* an extra W atom in amorphous GeSe, charge +1, mean over cells' lowest sites: r2SCAN (remark: this method missed its lab check; a learned potential made the glass) d_min(W–X), X = any neighbouring atom 2.49 Å